First-principles data

| Compound | Symmetry | Method | Real part ε<sub>1</sub> of the complex permittivity for 633 nm light | Imaginary permittivity ε″ at 633 nm |
|---|---|---|---|---|
| PdAu<sub>4</sub>In | #12 | r2SCAN meta-GGA | -9.9 | 12 |
| Sr2Pd6BiSb | C2/m | r2SCAN meta-GGA | -1.6 | 16 |
| PdPt<sub>8</sub>B<sub>5</sub> | #12 | r2SCAN meta-GGA | 1.9 | 17 |
| CaRhGa<sub>5</sub> | #123 | r2SCAN meta-GGA | -11 | 29 |
| Pd<sub>5</sub>Au<sub>2</sub>In | #139 | r2SCAN meta-GGA | -8.7 | 18 |
| TiRhPt | #194 | r2SCAN meta-GGA | 15 | 35 |
| Sc2NiIr | P4/mmm | r2SCAN meta-GGA | -3.4 | 8.7 |
| Ca<sub>2</sub>InBi<sub>3</sub> | #15 | r²SCAN+rVV10 | -7.9 | 16 |
| Y<sub>3</sub>NiPt<sub>2</sub>Sn<sub>3</sub> | #189 | r2SCAN meta-GGA | 0.36 | 22 |
| Sc3Cu2Ga3 | Cmcm | r2SCAN meta-GGA | -3.4 | 14 |
| Zr6PdTe2 | P-62m | r2SCAN meta-GGA | 1.1 | 23 |
| Hf<sub>2</sub>ZrNi<sub>4</sub>P<sub>4</sub> | #6 | r2SCAN meta-GGA | 6.5 | 20 |
| CuAu-type NbIr | - | r2SCAN meta-GGA | 16 | 24 |
| ScZr<sub>2</sub>NiCu<sub>2</sub>Al<sub>3</sub> | #38 | r2SCAN meta-GGA | 0.71 | 20 |
| ScZrCu<sub>2</sub>Sn<sub>2</sub> | #156 | r2SCAN meta-GGA | 4.8 | 23 |
| YMgPd<sub>4</sub>In<sub>2</sub> | #166 | r2SCAN meta-GGA | -7.5 | 12 |
| SrCa3Pd | Pm-3m | r2SCAN meta-GGA | -7.6 | 7.5 |
| Zr<sub>10</sub>Ir<sub>3</sub>Pt<sub>3</sub> | #189 | r2SCAN meta-GGA | 2.1 | 25 |
| Ca<sub>2</sub>Pt<sub>2</sub>Au | #15 | r2SCAN meta-GGA | 1.3 | 15 |
| SnIrTe<sub>4</sub> | #12 | r²SCAN+rVV10 | 6.4 | 23 |
| La<sub>3</sub>HfBi<sub>5</sub> | #193 | r²SCAN+rVV10 | 8.9 | 21 |
| Ni5IrGa6 | C2/m | r2SCAN meta-GGA | -0.47 | 11 |
| Mg<sub>3</sub>Rh<sub>2</sub>Ga | #227 | r2SCAN meta-GGA | -3.5 | 19 |
| CeCo2Si2 | I4/mmm | r2SCAN meta-GGA | -1.1 | 18 |
| Sr2Au4Ge3Sb | P-4m2 | r2SCAN meta-GGA | -2.9 | 11 |
| ScPdGa4 | Cmcm | r2SCAN meta-GGA | -2.2 | 32 |
| Sr<sub>4</sub>Pt<sub>3</sub>Ge | #25 | r2SCAN meta-GGA | 2.2 | 11 |
| MnRuIrAl | F-43m | r2SCAN meta-GGA | 8.6 | 26 |
| Y<sub>8</sub>GaTe<sub>4</sub>S<sub>3</sub> | #166 | r²SCAN+rVV10 | -0.66 | 8.5 |
| TaRhPt<sub>4</sub> | #12 | r2SCAN meta-GGA | -3.5 | 28 |
| Ta<sub>6</sub>MoCr | #139 | r2SCAN meta-GGA | -0.53 | 18 |
| Zr2Al3C4 | P63/mmc | r2SCAN meta-GGA | 8.8 | 7.1 |